Calculated properties

Within DFT-PBEsol, SiGe5N8 [Pm] (-2% biaxial strain in the (010) plane) is found to have an average in-plane stress (σxx + σyy)/2 (tensile > 0) of -8.828 GPa.

Within DFT-PBEsol, Fe5Ni [C2/m, monoclinic] (+1.2% [010] uniaxial strain) is found to have a maximum distance from Fe to its first-shell neighbors of 2.448 angstrom and a mean transverse normal strain of -0.503 %.

NbGaP [P-62m, hexagonal] was studied in DFT-PBE (remark: doubtful: it includes the strain energy of another functional's geometry), where its formation energy per atom equals -0.3 eV per atom.

Within r²SCAN+rVV10, RuO4 [P-43n, cubic] is found to have a hole effective mass (harmonic mean over directions) of 3.465 m_e.

SnHfO4 [Cmmm, orthorhombic] was studied in DFT-PBE (remark: doubtful; without LO-TO splitting), where its highest optical phonon frequency at Γ equals 741 1/cm.

Fe2PtNi [P2/m, monoclinic] (+3% [010] uniaxial strain, lateral dimensions fixed) was studied in DFT-PBEsol, where its magnetization M equals 1.6 μB per atom.

Within PET-OMAD-S (machine-learned potential), GaAl3As3Sb [Cm] (+1.5% shear strain between [001] and [010]) is found to have an energy relative to the unstrained structure of 0.594 meV per atom and a shear stress component of 0.543 GPa.

ordered Mg0.75Zn0.25S [Pm-3m, cubic] ((001) plane strained biaxially by -2.25%) was studied in DFT-PBE, where its computed lowest direct bandgap equals 0.353 eV.

monoclinic AlNbO4 (+2.4% [100] uniaxial strain) was studied in DFT-PBEsol, where its maximum distance from Nb to its first-shell neighbors equals 2.280 angstrom and its mean transverse normal strain equals -0.653 %.

calcite CaCO3 (applied [1-100]–[0001] shear of +1.5%) was studied in WC, where its computed lowest direct bandgap equals 4.951 eV.

Within optB88-vdW, Ga4P3 [R-3m, rhombohedral] (remark: doubtful: it includes the strain energy of another functional's geometry) is found to have a formation energy per atom of -0.1 eV per atom.

TaMo [Cmmm, orthorhombic] ((001) plane strained biaxially by +0.8%) was studied in optB88-vdW, where its mean density of states in a window of roughly ±0.2 eV centred on EF equals 0.704 states/eV per atom, its mean carrier speed at the Fermi energy equals 6.722 10⁵ m/s, its energy relative to the unstrained structure equals 1.968 meV per atom and its average in-plane stress (σxx + σyy)/2 (tensile > 0) equals 2.254 GPa.

B2 CoAl [Pm-3m] was studied in DFT (LDA), where its mean density of states in a window of roughly ±0.2 eV centred on EF equals 0.402 states/eV per atom, its mean carrier speed at the Fermi energy equals 3.411 10⁵ m/s and its E − E(Cm) equals -241.6 meV per atom.

Mg2PtO4 [Imma] was studied in DFT (LDA), where its hole effective mass (harmonic mean over directions) equals 1.522 m_e.

NaTe2O6 [Fd-3m, cubic] was studied in DFT-PBE, where its lowest optical phonon frequency at Γ (imaginary shown as negative) equals -84.96 1/cm.

Within PBE+U, Li4TiVO6 [C2/c, monoclinic] is found to have a length of lattice vector a of 5.083 angstrom, a b of 8.806 angstrom, a c-axis length of 9.775 angstrom and a conventional unit cell angle β of 99.90 deg.

CsCdF2I [Pmmm, orthorhombic] ((001)-plane biaxial strain: +1%, cell clamped out of plane) was studied in PBE+D3(BJ), where its me* equals 0.35 m_e.

ordered AlP0.125As0.875 [Pm, monoclinic] was studied in GFN1-xTB (tight binding), where its mean atomic volume equals 22 A^3/atom.

Cs3PBr6 [Fm-3m] was studied in SevenNet-0 (machine-learned potential), where its elastic tensor component C11 equals 27.96 GPa, its elastic tensor component C12 equals 5.78 GPa and its elastic tensor component C44 equals -3.26 GPa.

Within DFT-PBEsol, ordered Hf1.5Zr1.5N2 [C2/m, monoclinic] (+3% [001] uniaxial strain) is found to have a mean density of states in a window of roughly ±0.2 eV centred on EF of 0.427 states/eV per atom.

Within PET-OMat-S (machine-learned potential), ZrPt2NiGe4 [Pm, monoclinic] (+2% [010] uniaxial strain) is found to have a mean atomic volume of 17 A^3/atom.

Within hybrid DFT (HSE06), a nanosheet of CuI is found to have a computed energy gap of 3.4 eV.

Hf2SiGeTe8 [Pmmm, orthorhombic] was studied in LAK, where its computed energy gap equals 0.0 eV.

WCoNiSi6 [P3m1, trigonal] was studied in MACE-MPA-0 (machine-learned potential) (remark: without LO-TO splitting), where its highest optical phonon frequency at Γ equals 392 1/cm.

zincblende FeN (-0.8% [110] uniaxial strain) was studied in DFT-PBEsol (remark: without LO-TO splitting), where its highest optical phonon frequency at Γ equals 655 1/cm.

Ta5CB4 [R-3m, rhombohedral] (at a pressure of 3 GPa) was studied in DFT-PBE, where its mean density of states in a window of roughly ±0.2 eV centred on EF equals 0.228 states/eV per atom.

ZnO [P63/mmc] was studied in PBE+D3(BJ), where its formation energy per atom equals -1.2 eV per atom. When ZnO (wurtzite, P63mc) is measured, the formation enthalpy is -83.17 kcal/mol.

zincblende GaN was studied in WC, where its computed energy gap equals 1.7 eV. Experiment gives it a band gap of 3.27 eV (zincblende, direct).

Within PET-MAD-S 1.6 (machine-learned potential), L12 Pt3Cd is found to have a B0 of 180 GPa.

Within DFT (r2SCAN), NaLaTi2O6 [Fm-3m, cubic] is found to have a formation energy per atom of -3.3 eV per atom.

Within DFT-PBE, TiHfCN [R3m, rhombohedral] (+3.6% [0001] uniaxial strain) is found to have a mean transverse normal strain of -0.710 %.

Within DFT (r2SCAN), RbBSe3 [P21/c, monoclinic] is found to have a hole effective mass (harmonic mean over directions) of 1.200 m_e.